When ordered BeTe0.8Se0.2 (space group I-4) is calculated with r²SCAN+rVV10, the heat of formation is -0.54 eV/atom.